LDA run on ZrFe3Co2 (Imm2) finished: formation energy = -0.18 eV/atom
vdW-DF3-opt1 run on HfIrSn (F4̄3m) finished: formation energy = -0.70 eV/atom
PBEsol run on MoN₂Ta (Pmn2₁) finished: formation energy = -0.59 eV/atom
PBEsol run on Ca3Zn3BiSb2H3 (R3) finished: formation energy = -0.52 eV/atom
vdW-DF3-opt1 run on S₇SeW₃Zr (P3m1) finished: formation energy = -0.86 eV/atom
r2SCAN+SOC run on Ag₂CdGeSe₃Te (Cm) (remark: doubtful: it includes the strain energy of another functional's geometry) finished: formation energy = -0.32 eV/atom
MACE-MPA-0 (machine-learned potential) run on TaTiW₆ (P4/mmm) finished: formation energy = -0.08 eV/atom
SCAN run on Cs₂Pt₃Te₄ (Fmmm) (remark: doubtful: it includes the strain energy of another functional's geometry) finished: formation energy = -0.78 eV/atom
SCAN run on MgVAsO2F8 (Cm) (remark: doubtful: it includes the strain energy of another functional's geometry) finished: formation energy = -2.66 eV/atom
MACE-MPA-0 (machine-learned potential) run on O₁₂Si₂Y₅ (C2/m) finished: formation energy = -3.37 eV/atom
PET-MAD-S 1.6 (machine-learned potential) run on In3B2As5 (Imm2) finished: formation energy = -0.05 eV/atom
PBEsol run on CdGa2SnAs4 (I-42m) finished: formation energy = -0.18 eV/atom
PET-MAD-S 1.6 (machine-learned potential) run on SiP (P63mc) (remark: doubtful: it includes the strain energy of another functional's geometry) finished: formation energy = 0.11 eV/atom [observed: SiP (Cmc21): formation enthalpy -61.9 kJ/mol (298 K)]
PBEsol run on F₄LiMgTl (I4mm) finished: formation energy = -2.71 eV/atom
r2SCAN run on BrCs₂INa₂Se (I4mm) finished: formation energy = -1.58 eV/atom
r2SCAN run on Sr4CdSnP2As2 (Pm) finished: formation energy = -1.00 eV/atom
PBEsol run on tetragonal yttrium niobate finished: formation energy = -3.30 eV/atom
PBEsol run on GaIn₂P₃ (R3) finished: formation energy = -0.25 eV/atom
r2SCAN run on BaSr3I4Br4 (Pm) finished: formation energy = -2.38 eV/atom
PET-OMAD-S (machine-learned potential) run on BaBiBrZn (R3̄m) finished: formation energy = -1.04 eV/atom
PET-OMat-S+D3(BJ) (machine-learned potential) run on AlAs₄Ga₄InP₂ (C222) finished: formation energy = -0.31 eV/atom
PBEsol run on Sr₃As₂ (strontium arsenide) (P3̄m1) finished: formation energy = -1.10 eV/atom [observed: Sr3As2 (phase not stated): formation enthalpy -147.3 kcal/mol, or -1.278 eV/atom (298 K)]
PBEsol run on LaMg₂Si₂ (I4/mmm) finished: formation energy = -0.49 eV/atom
HSE06 run on CuGa₂Pd (Fm3̄m) (remark: doubtful: it includes the strain energy of another functional's geometry) finished: formation energy = -0.40 eV/atom
PBEsol run on BaSr₂Zn (I4/mmm) finished: formation energy = -0.08 eV/atom
r2SCAN+D3(BJ) run on CdCu₂HfSe₂Te₂ (Fmm2) finished: formation energy = -0.52 eV/atom
MACE-MPA-0 (machine-learned potential) run on Ge₂Si₂TiV (C2) finished: formation energy = -0.37 eV/atom
HSE06 run on MgGeAs₂ (magnesium germanium arsenide) (I4̄2d) finished: formation energy = -0.35 eV/atom
r2SCAN+D3(BJ) run on NaCa2PO (P4/mmm) finished: formation energy = -1.88 eV/atom
r2SCAN run on LiSe₂Y (R3m) finished: formation energy = -1.92 eV/atom
r2SCAN+D3(BJ) run on Al₂Cd₂Se₅ (P3̄m1) finished: formation energy = -0.83 eV/atom
r2SCAN run on Cd₅S₄Te (R3m) finished: formation energy = -0.74 eV/atom